| compound | space group | case | functional | largest local d moment surviving at long times in the paramagnet [Bohr magnetons] | maximum short-time (τ = 0) d-shell moment [Bohr magnetons] | quasiparticle mass enhancement 1/Z |
|---|---|---|---|---|---|---|
| Co4Zn | I4/m, tetragonal | (110) slab, thickness t = 11.8 Å | PBEsol+DMFT | 1.575 | 1.831 | 3.671 |